Computed values

With r²SCAN, we obtain for Al4BaFe (space group Pmma, #51) a maximum local spin magnetic moment μ_spin within a sphere of 1.90 μ_B.
Calculations on AsBa2 (space group Cmc21, #36) with r2SCAN+rVV10 yield a VB1–VB2 splitting in the spin channel of the VBM of 0.00 eV.
Calculations on C10H14O4 (space group C2, #5) with r2SCAN + SOC yield a valence-band spin splitting Δv of 0.00 meV and a conduction-band spin splitting of 0.00 meV.
Calculations on Fe5Al3 (space group Cmmm) with r²SCAN yield a reflectivity (450 nm) of 52 %, a reflectivity (550 nm) of 52 %, a reflectivity (633 nm) of 46 % and a reflectivity (650 nm) of 46 %.
With r²SCAN, we obtain for Zr6CO2 (space group P-31m) an ε1 at 633 nm of 3.1 and an Im(ε) at 633 nm of 16.
Calculations on B8Mn3Mo3 (space group Pmm2, #25) with r²SCAN yield a plasma frequency of 3.50 eV, a root mean square (RMS) electron velocity on the Fermi surface of 3.48 ×10⁵ m/s, a resistivity–mean free path product (ρλ) of 15.4 ×10⁻¹⁶ Ω m², a minimum unscreened plasma frequency of 1.32 eV, a largest principal value of ωp of 4.32 eV and a resistivity–mean free path product along the best axis of 10.6 ×10⁻¹⁶ Ω m².
Calculations on Hf2MoPt (space group P4/mmm) with r²SCAN yield a DOS at the Fermi level (SOC included) of 0.64 per eV per atom.
Calculations on AuRhTi2 (space group P4/mmm, #123) with r²SCAN yield a Ti 3d electron count per atom (filled states) of 2.9, a mean energy of the filled titanium 3d states measured from the Fermi level of -1.87 eV, a Rh 4d electron count per atom (filled states) of 8.4, a mean energy of the filled rhodium 4d states measured from the Fermi level of -2.81 eV, an Au 5d electron count per atom (filled states) of 9.5 and a mean energy of the filled gold 5d states measured from the Fermi level of -5.78 eV.
Calculations on Fe4RhV (space group F-43m, #216) with r²SCAN yield a total magnetic moment per atom of 1.46 Bohr magnetons per atom.
With r²SCAN, we obtain for Ag5Zr3 (space group P4/mmm, #123) an ε1 at 633 nm of -16 and an Im(ε) at 633 nm of 24.
Calculations on Cl2In (space group Pnna, #52) with r2SCAN+rVV10 shifted to the HSE06 gap yield a refractive index n (λ → ∞) of 1.90, an optical permittivity ε_opt of 3.60, a refractive index at 589 nm of 1.96, an optical anisotropy Δn in the long-wavelength limit of 0.050, a refractive-index anisotropy at 589 nm of 0.061 and an Abbe no. of 18. Experiment gives Cl2In (phase not stated) a refractive index of 1.726.
Calculations on DyMg3 (space group Fm-3m, #225) with r²SCAN yield an elastic stiffness C11 of 63.0 GPa, an elastic stiffness C12 of 33.2 GPa and an elastic stiffness C44 of 46.8 GPa.